1. As4In2MgSi (#121): DFT (r2SCAN) modulus of rigidity 31 GPa, E 79 GPa